Crystal; Symmetry; System; Method; Remark; Result; experimental value
Ag₂AsO₆V; P1̄; -; HSE; -; "theoretical largest gap near E_F 2.906 eV; theoretical electronic gap between occupied and empty levels 2.906 eV"; -
Co2GaGe2; P-3m1; (0001) surface, 4.7 Å film; HSE; doubtful: it includes the strain energy of another functional's geometry; γ_surf 1.17 J/m2; -
CoFeGa; I4mm; (1 0 0)-oriented surface, slab thickness = 5.7 Å; r²SCAN; -; work function 4.13 eV; -
NaPb₂RbSb₂; Cm; -; HSE; -; atomic volume 36.9 A^3/atom; -
NiRuScZn; F4̄3m; -; mBEEF; -; D(E) averaged from about 0.4 eV below to about 0.4 eV above E_F 0.614 states/eV per atom; -
Li₂MnO₆Te; C2; -; PBEsol+DMFT; -; "maximum dynamically screened moment of a d shell in the paramagnetic state 2.946 μB; maximum instantaneous local moment of a d shell 3.151 μB"; -
rhombohedral Bi2Se3; R-3m; Ge substituting for Bi, 1 in 14; HSE06+D3(BJ); -; "theoretical largest gap near E_F 0.642 eV; theoretical electronic gap between occupied and empty levels 0.000 eV"; undoped Bi2Se3 (tetradymite, R-3m): band gap = 0.27 eV (298 K)
AgCuMnS₄Si; I4̄; -; HSE; -; bulk modulus K 68 GPa; -
Br₆Cs₂Mn; -; slab model of the (111) surface, approximately 12 Å thick, indexed in the ordered unit cell, with K on the outermost Cs sites; HSE; -; electron affinity 5.63 eV; -
O₆SnTi₂; P3̄1m; -; rigid-ion Morse (force field); -; bulk modulus K 211 GPa; -
Cs₂S₃TeY₂; P3m1; neutral yttrium vacancy (next to 6 S), 32-atom cell, chemical potentials of the pure elements; MACE-MPA-0 (machine-learned potential); -; defect formation enthalpy ΔH_f 8.34 eV; -
Ta2Nb2As5P3; Cm; neutral As vacancy (next to 2 Nb, 3 P and 1 Ta), 36-atom cell, from the pure elements; PET-MAD-S 1.6 (machine-learned potential); -; defect formation enthalpy ΔH_f 2.38 eV; -
PdNi3In6; P3m1; neutral In vacancy (site 4 of 6), 30-atom cell, from the pure elements; vdW-DF3-opt2; doubtful: it includes the strain energy of another functional's geometry; defect formation enthalpy ΔH_f 1.17 eV; -
BrTeY; Pmmn; -; MACE-MPA-0+D3(BJ) (machine-learned potential); -; lowest zone-center optical phonon frequency (negative if imaginary) 47.11 cm⁻¹; -
Sc4Zn3Al; R-3m; (11-20) surface, 11.7 Å film; GGA-PBEsol; -; D(E) averaged from about 0.2 eV below to about 0.2 eV above E_F 1.025 states/eV per atom; -
PbSe₅Sr₄; I4/m; -; GGA-PBEsol; without LO-TO splitting; highest phonon wavenumber at q = 0 (without LO–TO splitting) 149 cm⁻¹; -
BaRh2Sb; R-3m; -; HSE; -; "D(E) averaged from about 0.2 eV below to about 0.2 eV above E_F 0.284 states/eV per atom; mean magnitude of the group velocity on the Fermi surface 5.445 10⁵ m/s"; -
Ag₂Au₈Sc; C2/m; (1 0 0)-oriented surface, slab thickness = 21.4 Å; HSE; -; theoretical bandgap energy 0.00 eV; -
S₂SeY₂; Immm; arsenic replacing sulfur, substitution level 1/14; GGA-PBEsol; -; "theoretical largest gap near E_F 1.041 eV; theoretical electronic gap between occupied and empty levels 0.077 eV"; -
As₅Ga₃In₃P; Pm; zinc replacing indium (next to 2 As and 2 P), substitution level 1/6; PET-OMat-S (machine-learned potential); -; ΔE_sub 0.24 eV; -
CaNaP; F4̄3m; (1 1 0)-oriented surface, slab thickness = 19.0 Å; r²SCAN+D3(BJ); -; ionization potential 3.96 eV; -
Ruddlesden-Popper Ba2ZrO4; I4/mmm; Ag substituting for Zr, 1 in 5; r²SCAN; -; "unit-cell parameter a 4.194 Å; c-axis length 13.37 Å; average distance from the impurity site to the 6 nearest atoms 2.101 Å; lattice volume change on a per-atom basis -0.838 %"; -
Cd₃HgS₅Zn; R3m; (112̄0)-oriented surface, slab thickness = 8.1 Å; GGA-PBEsol; -; γ_surf 0.36 J/m2; -
beta-silver cadmium iodide; I4̄2m; (1 0 1)-oriented surface, slab thickness = 22.7 Å; HISS; -; theoretical direct band gap 3.535 eV; -
AgGa₂IS₃; P1; neutral sulfur vacancy (next to 3 Ga), 35 atoms per supercell; evGW0@r²SCAN; -; "theoretical largest gap near E_F 2.051 eV; theoretical electronic gap between occupied and empty levels 2.051 eV"; -
Hf5MnFe4; P4/mmm; -; r²SCAN+rVV10; doubtful; largest on-site spin moment 0.967 μB; -
rock-salt lead(II) selenide; -; -; r²SCAN; -; "Hill shear modulus 29.53 GPa; Hill-averaged Young's modulus 74.39 GPa; C11 128.0 GPa; C12 13.34 GPa; C44 18.30 GPa; Hill-averaged Poisson ratio 0.260"; shear modulus = 25.3 GPa (300 K, from measured sound speeds, ultrasonic pulse-echo), Young's modulus = 65.2 GPa (300 K, from measured sound speeds, ultrasonic pulse-echo), C11 = 123.7 GPa (rock salt, 298 K), C12 = 19.8 GPa (rock salt, 195.8 K), C44 = 16 GPa (cubic), Poisson's ratio = 0.28
As₆BGa₃In₂; Pmm2; neutral indium vacancy (site 1 of 2), 24-atom cell, chemical potentials of the pure elements; GGA-PBEsol; -; defect formation enthalpy ΔH_f 2.08 eV; -
AuV₅; Cmmm; silver replacing gold, substitution level 1/4; r²SCAN; -; ΔE_sub 1.23 eV; -
As₂Nb₃P; Imm2; (0 1 0)-oriented surface, slab thickness = 10.2 Å; HSE; doubtful: it includes the strain energy of another functional's geometry; γ_surf 2.78 J/m2; -
FePdPtV; I4̄m2; -; PBEsol+DMFT; -; "maximum dynamically screened moment of a d shell in the paramagnetic state 2.178 μB; maximum instantaneous local moment of a d shell 2.564 μB"; -
Ca₂Ga₄IrPd₃; P4̄m2; neutral iridium self-interstitial, 30-atom cell, chemical potentials of the pure elements; GGA-PBEsol; -; defect formation enthalpy ΔH_f 1.21 eV; -